Ta3Ti5 in P4/mmm was studied in hybrid DFT (HSE06), where its formation energy from the elements equals 0.2 eV per atom. Nb3Ge in Pm-3m was studied in DFT (LDA) (remark: doubtful: it includes the strain energy of another functional's geometry), where its formation energy from the elements equals -0.2 eV per atom.